First-principles data

## ordered GaI0.8Br0.2 (I4, no. 79)
r2SCAN + spin-orbit coupling results
spin-splitting energy ΔE (VB): 0.00 meV
VB spin-splitting coefficient α: 0.05 eV Å
spin-orbit-induced spin splitting in the conduction band: 0.00 meV

## C15H18ClNO (P-1, no. 2)
r2SCAN + spin-orbit coupling results
spin-splitting energy ΔE (VB): 0.00 meV
VB spin-splitting coefficient α: 0.00 eV Å
spin-orbit-induced spin splitting in the conduction band: 0.00 meV
linear spin-splitting coefficient of the conduction band: 0.00 eV Å

## Ag2TlAsCl6 (R3, no. 146)
r2SCAN + spin-orbit coupling results
spin-splitting energy ΔE (VB): 18 meV
VB spin-splitting coefficient α: 0.19 eV Å
spin-orbit-induced spin splitting in the conduction band: 76 meV
linear spin-splitting coefficient of the conduction band: 0.51 eV Å

## BaTe2F10 (C2/c, no. 15)
r2SCAN + spin-orbit coupling results
spin-splitting energy ΔE (VB): 0.00 meV
VB spin-splitting coefficient α: 0.00 eV Å
spin-orbit-induced spin splitting in the conduction band: 0.00 meV
linear spin-splitting coefficient of the conduction band: 0.00 eV Å

## RbK3S2 (P-4m2)
r2SCAN + spin-orbit coupling results
spin-splitting energy ΔE (VB): 0.00 meV
spin-orbit-induced spin splitting in the conduction band: 0.00 meV

## KHC5O4S2 (P21/c)
r2SCAN + spin-orbit coupling results
spin-splitting energy ΔE (VB): 0.00 meV
VB spin-splitting coefficient α: 0.00 eV Å
spin-orbit-induced spin splitting in the conduction band: 0.00 meV
linear spin-splitting coefficient of the conduction band: 0.00 eV Å

## Bi(CO3)F (P-62m)
r2SCAN + spin-orbit coupling results
spin-splitting energy ΔE (VB): 0.00 meV
spin-orbit-induced spin splitting in the conduction band: 0.00 meV

## KGaZrCl6 (P42nm)
r2SCAN + spin-orbit coupling results
spin-splitting energy ΔE (VB): 16 meV
VB spin-splitting coefficient α: 0.25 eV Å
spin-orbit-induced spin splitting in the conduction band: 0.00 meV

## barium niobium oxide (Ba5Nb4O15) (P-3m1, no. 164)
r2SCAN + spin-orbit coupling results
spin-splitting energy ΔE (VB): 0.00 meV
VB spin-splitting coefficient α: 0.00 eV Å
spin-orbit-induced spin splitting in the conduction band: 0.00 meV
linear spin-splitting coefficient of the conduction band: 0.00 eV Å

## CaHfV2O8 (I-4m2)
r2SCAN + spin-orbit coupling results
spin-splitting energy ΔE (VB): 0.00 meV
spin-orbit-induced spin splitting in the conduction band: 0.00 meV

## C4H10O3S (P21/c)
r2SCAN + spin-orbit coupling results
spin-splitting energy ΔE (VB): 0.00 meV
VB spin-splitting coefficient α: 0.00 eV Å
spin-orbit-induced spin splitting in the conduction band: 0.00 meV
linear spin-splitting coefficient of the conduction band: 0.00 eV Å

## rubidium aluminum hydride (Rb3Al2H9) (P63/mmc, no. 194)
r2SCAN + spin-orbit coupling results
spin-splitting energy ΔE (VB): 0.00 meV
VB spin-splitting coefficient α: 0.00 eV Å
spin-orbit-induced spin splitting in the conduction band: 0.00 meV
linear spin-splitting coefficient of the conduction band: 0.00 eV Å